PET-OMAD-S+D3(BJ) (machine-learned potential) gives Mg2CdZnS4 in P3m1 an incompressibility of 65 GPa.
PET-OMAD-S (machine-learned potential) predicts that antiperovskite Cr3GaN in Pm-3m (-1.5% uniaxial strain along [111]) has an atomic volume of 11 Å^3/atom.